{"compound": "cleavage of the Al–N bond by H3PO4 in water for the AlCl2(H2O)-NHAl(OH)2(H2O) cluster model of AlN", "system": "microsolvated by 3 extra waters, 1 mol/L etchant, metal binds the entering ligand first", "method": "ωB97M-V/SMD//B3LYP-D4", "remark": "this method missed its lab check; includes the metal's uptake of water; the metal may hold too few waters; forms with a further bridge, which can be much lower, were left out", "reactant complex (RC) electronic energy relative to infinitely separated reactants [kJ mol⁻¹]": -118.6, "electronic energy of the first transition state (Al-O bond formation) relative to the separated reactants [kJ mol⁻¹]": -98.6, "ΔEel of the intermediate vs. separated reactants (scissile bond intact, new non-aqua ligand on the metal) [kJ mol⁻¹]": -138.9, "ΔE(TS2, Al–N cleavage) relative to separated reactants [kJ mol⁻¹]": -66.4, "electronic energy of the product complex relative to the isolated reactants [kJ mol⁻¹]": -199.6}
{"compound": "Si–N bond-breaking reaction between OH⁻ and Si(NH2)2-NH in the Si3N4 model ring Si(NH2)2NH(SiH2NH)3 under aqueous conditions", "system": "3 additional explicit water molecules, 1 M etchant, associative mechanism", "method": "ωB97M-V/SMD//B3LYP-D4", "remark": "this method missed its lab check", "reactant complex (RC) electronic energy relative to infinitely separated reactants [kJ mol⁻¹]": -42.4, "electronic energy of the first transition state (Si-O bond formation) relative to the separated reactants [kJ mol⁻¹]": -15.2, "electronic energy of the intermediate (IM, adduct) relative to the separated-reactant asymptote [kJ mol⁻¹]": -68.9, "ΔE(TS2, Si–N cleavage + H transfer) vs. separated reactants [kJ mol⁻¹]": 1.2, "electronic energy of the product complex relative to the isolated reactants [kJ mol⁻¹]": -101.0}
{"compound": "breaking of the Cd-Te bond in a cluster model of CdTe, Cd(OH)(H2O)2-TeH, on reaction with OH⁻ in the aqueous phase", "system": "1 M etchant, +3 explicit H2O, hydrolytic cleavage", "method": "ωB97M-V/SMD//B3LYP-D4", "remark": "this method missed its lab check; a structure keeps a stray imaginary mode; includes the metal's uptake of water; the metal may hold too few waters", "reactant complex (RC) electronic energy relative to infinitely separated reactants [kJ mol⁻¹]": -111.9, "ΔE_elec(TS, Cd–Te cleavage) vs. separated reactants [kJ mol⁻¹]": -45.4, "electronic energy of the product complex relative to the isolated reactants [kJ mol⁻¹]": -49.1}
{"compound": "hydrolytic cleavage of the silicon–nitrogen bond of the SiBN model compound Si(NH2)3-NHBH2 facilitated by aqueous H3PO4", "system": "3 additional explicit water molecules, 1 M etchant, associative mechanism", "method": "ωB97M-V/SMD//B3LYP-D4", "remark": "this method missed its lab check", "reactant complex (RC) electronic energy relative to infinitely separated reactants [kJ mol⁻¹]": -76.4, "electronic energy of the first transition state (Si-O bond formation) relative to the separated reactants [kJ mol⁻¹]": -55.8, "electronic energy change from the separated reactants to the first intermediate (adduct) [kJ mol⁻¹]": -98.3, "electronic energy of TS2 (2 H transfers) relative to the separated reactants [kJ mol⁻¹]": -83.5, "E_elec rel. to isolated reactants (2nd intermediate, adduct) [kJ mol⁻¹]": -154.0, "electronic energy of TS3 (H transfer) relative to the separated reactants [kJ mol⁻¹]": -135.5}
{"compound": "cleavage of the Si–O bond by H3PO4 in water for the Si(OH)3-OSiH3 cluster model of SiO2", "system": "4 additional explicit water molecules, 1 M etchant, associative mechanism", "method": "ωB97M-V/SMD//B3LYP-D4", "remark": "this method missed its lab check", "reactant complex (RC) electronic energy relative to infinitely separated reactants [kJ mol⁻¹]": -43.3, "electronic energy of TS1 (Si–O bond formation and H transfer) relative to the separated reactants [kJ mol⁻¹]": -16.6, "electronic energy of the intermediate (IM, adduct) relative to the separated-reactant asymptote [kJ mol⁻¹]": -24.3, "ΔE(TS2, Si–O cleavage + H transfer) vs. separated reactants [kJ mol⁻¹]": 3.2, "electronic energy of the product complex relative to the isolated reactants [kJ mol⁻¹]": -37.5}
{"compound": "the aqueous cleavage of the Ga-N bond of GaF2(H2O)-NHGa(OH)2(H2O) (a cluster model of GaN) by water", "system": "3 further explicit waters, in pure water, hydrolysis", "method": "ωB97M-V/SMD//B3LYP-D4", "remark": "this method missed its lab check; includes the metal's uptake of water; the metal may hold too few waters; forms with a further bridge, which can be much lower, were left out", "reactant complex (RC) electronic energy relative to infinitely separated reactants [kJ mol⁻¹]": -75.7, "ΔE_elec(TS, Ga–N cleavage) vs. separated reactants [kJ mol⁻¹]": -6.9, "electronic energy of the product complex relative to the isolated reactants [kJ mol⁻¹]": -83.4}
{"compound": "cleavage of the W–O bond by HF in water for the WO2(OH)-OWO2OH cluster model of WO3", "system": "microsolvated by 4 extra waters, 1 mol/L etchant, metal binds the entering ligand first", "method": "ωB97M-V/SMD//B3LYP-D4", "remark": "this method missed its lab check; includes the metal's uptake of water; the metal may hold too few waters; forms with a further bridge, which can be much lower, were left out", "reactant complex (RC) electronic energy relative to infinitely separated reactants [kJ mol⁻¹]": -121.4, "electronic energy of TS1 (W–F bond formation and 2 H transfers) relative to the separated reactants [kJ mol⁻¹]": -102.4, "ΔEel of the intermediate vs. separated reactants (scissile bond intact, new non-aqua ligand on the metal) [kJ mol⁻¹]": -164.1, "ΔE(TS2, W–O cleavage) relative to separated reactants [kJ mol⁻¹]": -100.0, "electronic energy of the product complex relative to the isolated reactants [kJ mol⁻¹]": -133.1}
{"compound": "the aqueous cleavage of the Si-N bond of Si(OH)3-NHSi(NH2)3 (a cluster model of silicon nitride) by acid hydrolysis with H3O⁺", "system": "3 further explicit waters, etchant at 1 mol/L, associative path", "method": "ωB97M-V/SMD//B3LYP-D4", "remark": "this method missed its lab check", "reactant complex (RC) electronic energy relative to infinitely separated reactants [kJ mol⁻¹]": -100.0, "electronic energy of the first transition state (Si-O bond formation) relative to the separated reactants [kJ mol⁻¹]": -48.5, "electronic energy change from the separated reactants to the first intermediate (adduct) [kJ mol⁻¹]": -62.5, "electronic energy change from the isolated reactants to transition state 2 (hydrogen transfer) [kJ mol⁻¹]": -54.8, "E_elec rel. to isolated reactants (2nd intermediate, adduct) [kJ mol⁻¹]": -89.3, "E_elec(TS3, Si–N cleavage) − ΣE_elec(isolated reactants) [kJ mol⁻¹]": -83.2}
{"compound": "aqueous reaction Si(OH)3-OH + H3O⁺ (acid hydrolysis of the Si-O bond)", "system": "2 additional explicit water molecules, 1 M etchant, associative mechanism", "method": "ωB97M-V/SMD//B3LYP-D4", "remark": "this method missed its lab check; probably too high, as the hydronium must stay beside the bond", "reactant complex (RC) electronic energy relative to infinitely separated reactants [kJ mol⁻¹]": -35.5, "electronic energy of the first transition state (Si-O bond formation) relative to the separated reactants [kJ mol⁻¹]": 2.1, "electronic energy of the intermediate (IM, adduct) relative to the separated-reactant asymptote [kJ mol⁻¹]": -3.9, "ΔE(TS2, Si–O cleavage + H transfer) vs. separated reactants [kJ mol⁻¹]": 4.8, "electronic energy of the product complex relative to the isolated reactants [kJ mol⁻¹]": -34.9}
{"compound": "the aqueous oxidation of the Si-Si bond of SiH2-SiH2 in the ring SiH2(SiH2)4 (a cluster model of amorphous silicon) by peracetic acid", "system": "3 further explicit waters, etchant at 1 mol/L, multistep oxidation", "method": "ωB97M-V/SMD//B3LYP-D4", "remark": "this method missed its lab check", "reactant complex (RC) electronic energy relative to infinitely separated reactants [kJ mol⁻¹]": -35.6, "electronic energy of TS1 (Si–O bond formation and 3 H transfers) relative to the separated reactants [kJ mol⁻¹]": 45.4, "electronic energy of the intermediate (IM, adduct) relative to the separated-reactant asymptote [kJ mol⁻¹]": 42.5, "ZPE-uncorrected electronic energy of TS2 relative to separated reactants, Si-O forming, Si-Si and O-O breaking plus H transfer [kJ mol⁻¹]": 53.3, "electronic energy of the product complex relative to the isolated reactants [kJ mol⁻¹]": -534.5}
{"compound": "breaking of the In-O bond by aqueous F⁻ in indium silicate modeled as the cluster In(OH)2(H2O)-OSi(OH)3", "system": "microsolvated by 3 extra waters, 1 mol/L etchant, metal binds the entering ligand first", "method": "ωB97M-V/SMD//B3LYP-D4", "remark": "this method missed its lab check; includes the metal's uptake of water; the metal may hold too few waters; forms with a further bridge, which can be much lower, were left out", "reactant complex (RC) electronic energy relative to infinitely separated reactants [kJ mol⁻¹]": -112.4, "electronic energy of the first transition state (In-F bond formation) relative to the separated reactants [kJ mol⁻¹]": -98.1}
{"compound": "Si–C bond cleavage in the low-k organosilicate cluster model Si(OH)F2–CH3 by two HF molecules in aqueous solution", "system": "3 extra explicit H2O, [preassociated etchant] = 1 M, associative mechanism", "method": "ωB97M-V/SMD//B3LYP-D4", "remark": "this method missed its lab check", "reactant complex (RC) electronic energy relative to infinitely separated reactants [kJ mol⁻¹]": -23.2, "electronic energy of the intermediate (IM, adduct) relative to the separated-reactant asymptote [kJ mol⁻¹]": -30.4, "ΔEel(TS2, Si–C cleavage + 3 H transfers) vs. separated reactants [kJ mol⁻¹]": 68.5, "electronic energy of the product complex relative to the isolated reactants [kJ mol⁻¹]": -150.1}
{"compound": "aqueous-phase scission of the Si–Si bond in SiH3-SiH3 (a molecular model of silicon) by HF", "system": "6 additional explicit water molecules, 1 M etchant, associative mechanism", "method": "ωB97M-V/SMD//B3LYP-D4", "remark": "this method missed its lab check", "reactant complex (RC) electronic energy relative to infinitely separated reactants [kJ mol⁻¹]": -19.8, "electronic energy of the first transition state (Si-F bond formation) relative to the separated reactants [kJ mol⁻¹]": 21.1, "electronic energy of the intermediate (IM, adduct) relative to the separated-reactant asymptote [kJ mol⁻¹]": 9.4, "ΔEel of the second saddle point vs. separated reactants, Si-Si breaks and 2 H transfers [kJ mol⁻¹]": 55.0, "electronic energy of the product complex relative to the isolated reactants [kJ mol⁻¹]": -108.8}
{"compound": "cleavage of the Ga–O bond by HCl in water for the Ga(OH)2(H2O)-OGa(OH)2(H2O) cluster model of Ga2O3", "system": "reactants plus 3 explicit H2O, preformed etchant complex conc. 1 M, incoming group attaches to the metal first", "method": "ωB97M-V/SMD//B3LYP-D4", "remark": "this method missed its lab check; includes the metal's uptake of water; the metal may hold too few waters; forms with a further bridge, which can be much lower, were left out", "reactant complex (RC) electronic energy relative to infinitely separated reactants [kJ mol⁻¹]": -123.1, "electronic energy of TS1 (Ga–Cl bond formation and H transfer) relative to the separated reactants [kJ mol⁻¹]": -107.6}
{"compound": "HF-induced Si–C bond scission in Si(OH)3–CH3 (low-k OSG cluster model) in water", "system": "6 additional explicit water molecules, 1 M etchant, associative mechanism", "method": "ωB97M-V/SMD//B3LYP-D4", "remark": "this method missed its lab check", "reactant complex (RC) electronic energy relative to infinitely separated reactants [kJ mol⁻¹]": -55.0, "electronic energy of TS1 (Si–F bond formation and H transfer) relative to the separated reactants [kJ mol⁻¹]": 5.0, "electronic energy of the intermediate (IM, adduct) relative to the separated-reactant asymptote [kJ mol⁻¹]": -46.8, "ΔEel(TS2, Si–C cleavage + 3 H transfers) vs. separated reactants [kJ mol⁻¹]": 100.6, "electronic energy of the product complex relative to the isolated reactants [kJ mol⁻¹]": -148.9}
{"compound": "oxidation of edge-site Si(OH)-H at its Si-H bond on a Si₁₀ cage cluster capped with H (a model of the silicon (100) surface) by H2O2 in the presence of NH3 in water", "system": "3 additional explicit water molecules, 1 M preassociated etchant, stepwise oxidation", "method": "ωB97M-V/SMD//B3LYP-D4", "remark": "this method missed its lab check", "reactant complex (RC) electronic energy relative to infinitely separated reactants [kJ mol⁻¹]": -55.2, "electronic energy of TS1 (Si–O bond formation and H transfer) relative to the separated reactants [kJ mol⁻¹]": -20.0, "electronic energy of the intermediate (IM, adduct) relative to the separated-reactant asymptote [kJ mol⁻¹]": -44.7, "electronic energy of the product complex relative to the isolated reactants [kJ mol⁻¹]": -490.6}
{"compound": "aqueous HO2⁻ oxidizing the Si-Si bond of the SiGe model cluster SiF3-Si(GeH3)3", "system": "explicit solvation by 3 extra waters, 1 molar etchant, oxidation in more than one elementary step", "method": "ωB97M-V/SMD//B3LYP-D4", "remark": "this method missed its lab check", "reactant complex (RC) electronic energy relative to infinitely separated reactants [kJ mol⁻¹]": -33.7, "electronic energy of the intermediate (IM, adduct) relative to the separated-reactant asymptote [kJ mol⁻¹]": -123.1, "ZPE-uncorrected electronic energy of TS2 relative to separated reactants, Si-O forming, Si-Si and O-O breaking plus H transfer [kJ mol⁻¹]": -81.2, "electronic energy of the product complex relative to the isolated reactants [kJ mol⁻¹]": -653.1}
{"compound": "oxidation of the Si-Ge bond in the SiGe cluster model SiF3-Ge(SiH3)3 by aqueous peracetic acid", "system": "explicit solvation by 3 extra waters, 1 molar etchant, oxidation in more than one elementary step", "method": "ωB97M-V/SMD//B3LYP-D4", "remark": "this method missed its lab check", "reactant complex (RC) electronic energy relative to infinitely separated reactants [kJ mol⁻¹]": -33.5, "electronic energy of TS1 (Si–O bond formation and H transfer) relative to the separated reactants [kJ mol⁻¹]": -25.3, "electronic energy change from the separated reactants to the first intermediate (adduct) [kJ mol⁻¹]": -43.7, "TS2 electronic energy referenced to the free reactants (Si-O bond-forming step) [kJ mol⁻¹]": -33.4, "E_elec rel. to isolated reactants (2nd intermediate, adduct) [kJ mol⁻¹]": -49.0, "electronic energy of the third transition state relative to the separated reactants (Ge-O forms, Si-Ge breaks and O-O breaks) [kJ/mol]": -30.2}